Formula; Space group; Method; Result
ZnHfO3; No. 161; DFT (r2SCAN); "density 8.399 g/cm³; average nearest-neighbor distance 2.002 angstrom; lattice parameter along the a axis 5.283 angstrom; lattice parameter c 14.33 angstrom; average distance from the Hf site to its 6 nearest neighbors 2.091 angstrom"
Pb2GaNbO6; No. 123; DFT (r2SCAN); "density 8.836 g/cm³; average nearest-neighbor distance 2.116 angstrom; lattice parameter along the a axis 3.983 angstrom; lattice parameter c 7.971 angstrom; average distance from the Ga site to its 6 nearest neighbors 1.999 angstrom"
Au5Sn2; No. 123; DFT (r2SCAN); "density 14.20 g/cm³; average nearest-neighbor distance 2.867 angstrom; lattice parameter along the a axis 4.170 angstrom; lattice parameter c 8.223 angstrom; mean distance between the Au site and its first-shell neighbors 2.966 angstrom"
Pb2ZnSSe2; No. 44; DFT-PBEsol; "density 7.725 g/cm³; average nearest-neighbor distance 2.743 angstrom; lattice parameter along the a axis 3.968 angstrom; b-axis lattice constant 5.891 angstrom; lattice parameter c 12.32 angstrom; average distance from the Zn site to its 6 nearest neighbors 2.715 angstrom"
SrRuHgH6; R3m; hybrid DFT (HSE06); "density 6.394 g/cm³; average nearest-neighbor distance 1.840 angstrom; lattice parameter along the a axis 5.003 angstrom; lattice parameter c 14.21 angstrom; average distance from the Hg site to its 9 nearest neighbors 2.462 angstrom"
Mg2SnGeS6; R3; DFT (r2SCAN); "density 3.580 g/cm³; average nearest-neighbor distance 2.454 angstrom; lattice parameter along the a axis 6.336 angstrom; lattice parameter c 17.30 angstrom; average distance from the S site to its 4 nearest neighbors 2.546 angstrom"
YZrP2; No. 123; DFT (r2SCAN); "density 4.918 g/cm³; average nearest-neighbor distance 2.723 angstrom; lattice parameter along the a axis 3.874 angstrom; lattice parameter c 5.447 angstrom; average distance from the P site to its 6 nearest neighbors 2.734 angstrom"
Sr2CdSb2; No. 36; DFT (r2SCAN); "density 5.173 g/cm³; average nearest-neighbor distance 3.070 angstrom; lattice parameter along the a axis 4.770 angstrom; b-axis lattice constant 17.95 angstrom; lattice parameter c 7.965 angstrom; average distance from the Cd site to its 4 nearest neighbors 2.946 angstrom"